crystal; symmetry; case; theory; result
lithium cyanamide; No. 139; uniaxial strain ∥ [001]: +2%, transverse dimensions constant; PET-OMAD-S (machine-learned potential); "E_strained − E_unstrained 2.007 meV per atom; uniaxial stress σ (positive in tension) 2.728 GPa"
B3 beryllium selenide; -; -1.5% [111] uniaxial strain; GFN1-xTB (tight binding); "E_strained − E_unstrained 2.402 meV per atom; uniaxial stress σ (positive in tension) -3.047 GPa"
ordered Sc0.5In0.5N; No. 160; +1.5% [11-20] uniaxial strain; PET-OMat-S (machine-learned potential); "E_strained − E_unstrained 1.532 meV per atom; uniaxial stress σ (positive in tension) 2.097 GPa"
C54 titanium disilicide; No. 70; +2% biaxial strain in (001), no Poisson relaxation; MACE-MPA-0 (machine-learned potential); "E_strained − E_unstrained 10.16 meV per atom; mean biaxial stress (tension positive) 5.735 GPa"
ordered Mg0.5Zn0.5O; No. 123; +1.2% equibiaxial strain in (001); PET-OMat-S (machine-learned potential); "E_strained − E_unstrained 2.023 meV per atom; mean biaxial stress (tension positive) 2.626 GPa"
zinc-blende AlAs; F-43m; +1.5% uniaxial strain along [001]; PBE; "E_strained − E_unstrained 1.211 meV per atom; uniaxial stress σ (positive in tension) 1.119 GPa"
3R-CaSi2; R-3m; +1.2% uniaxial strain along [11-20]; PET-OMat-S (machine-learned potential); "E_strained − E_unstrained 1.191 meV per atom; uniaxial stress σ (positive in tension) 1.341 GPa"
CuAu-ordered GaAlAs2; P-4m2; -1.2% biaxial strain in the (110) plane; GFN1-xTB (tight binding); "E_strained − E_unstrained 1.756 meV per atom; mean biaxial stress (tension positive) -1.043 GPa"